Simulation summary

Au2Pd in R-3m; DFT (r2SCAN); mean Bader basin volume (Pd): 15.5 Å³; mean Bader basin volume (Au): 17.2 Å³
Cs2F6NaNb in Fm-3m; DFT (r2SCAN); mean Bader basin volume (Cs): 31.5 Å³; mean Bader basin volume (Na): 8.3 Å³; mean Bader basin volume (Nb): 12.5 Å³; mean Bader basin volume (F): 15.2 Å³